Computed values

HSE06 predicts that a N-on-B antisite in zinc-blende BN (charge +1, spin 1/2, about C3v symmetry, nucleus: B with 4 N at 1.54 to 1.57 Å, 4.22 Å from the atom with the most spin, mean of 3 alike) (remark: in a test radical the isotropic part was over 25% off the all-electron value) has a boron-11 hyperfine tensor eigenvalue closest to zero of 4.44 MHz, an intermediate-magnitude principal value of A(¹¹B) of 4.86 MHz, a ¹¹B hyperfine tensor eigenvalue of largest magnitude of 7.36 MHz and a core-polarization correction to the ¹¹B Fermi-contact hyperfine coupling of -0.36 MHz.